Simulation summary

Compound & Symmetry & Case & Method & Remark & Electron effective mass m* [m0] \\
\hline
MgCd2ZnSe4 & R3m & - & DFT-r2SCAN & - & 0.13 \\
CaZnTeO5 & C2/c & - & DFT-PBEsol & - & 0.36 \\
CdGaSbSe & R3m & - & HLE17 & - & 0.04 \\
Zr3S5Te & P31m & - & rVV10 & - & 0.64 \\
LuBiO4 (lutetium bismuth oxide) & C2/c & - & DFT (LDA) & - & 0.25 \\
Zn2Cd3S3Te2 & R3m & - & DFT-r2SCAN & doubtful: the gap is so narrow that the bands may be inverted & 0.12 \\
CaB2ZrO6 & R-3c & - & DFT-PBEsol & - & 1.93 \\
LiZn2AlSe4 (lithium zinc aluminum selenide) & I-42m & - & vdW-DF2 & - & 0.14 \\
BaPdS2O6 & C2/c & - & DFT-PBEsol & doubtful & 3.77 \\
MgSiF6 & Fm-3m & - & SCAN+rVV10 & - & 0.58 \\
InAl3As4 (indium aluminum arsenide) & Pm & cell parameters taken from InAl3P4 & DFT (LDA) & doubtful & 0.29 \\
Al2SeS & Cm & - & r2SCAN+rVV10 & - & 0.47 \\
Mg2CdZn3Te6 & P3m1 & - & r2SCAN+D4 & - & 0.14 \\
Sc2In3Ga3N8 (scandium indium gallium nitride) & P3m1 & - & BLYP & - & 0.18 \\
LuHBr2 & P63/mmc & - & LDA+U & doubtful & 0.68 \\
ScYAl2N4 (scandium yttrium aluminum nitride) & P2/m & - & DFT-PBEsol & doubtful & 0.34 \\
Zn2ScIn3O8 (zinc scandium indium oxide) & R-3m & - & DFT-r2SCAN & - & 0.26 \\
BaSn2O3 (barium tin oxide) & C2/c & - & DFT-PBEsol & - & 0.66 \\
Na4AuIBrCl & P2/m & - & DFT-r2SCAN & - & 0.35 \\
Ga2AlPSb2 & I-4m2 & - & DFT-r2SCAN & - & 0.20 \\
CaMg3Te4 (calcium magnesium telluride) & Pm-3m & - & DFT-r2SCAN & - & 0.23 \\
Na5InO4 & C2/m & - & GAM & - & 0.34 \\
Pb2ScNbO6 (lead scandium niobium oxide) & P4/mmm & - & DFT-PBEsol & doubtful & 0.43 \\
intermetallic NaSrBi & F-43m & - & DFT (LDA) & - & 0.11 \\
Mg2In2Se5 (magnesium indium selenide) & P-3m1 & - & TASK & - & 0.21 \\
Sr2Al3Ga5S14 & P1 & - & optPBE-vdW & - & 0.37 \\
Ba4ZnCuO6 (barium zinc copper oxide) & C2/m & - & DFT-r2SCAN & doubtful: two programs disagree under PBEsol & 0.64 \\
ZnHgSe2 (zinc mercury selenide) & Cm & - & mBJ & - & 0.12 \\
InGa2AlSbP3 & Pm & - & TASK & doubtful & 0.18 \\
Sn2TiS2Se4 & P3m1 & - & r2SCAN+D3(BJ) & doubtful & 0.90 \\
Sr2AuN & R3m & - & mTASK & - & 0.28 \\
Rb2ICl & Amm2 & - & DFT-PBEsol & - & 0.37 \\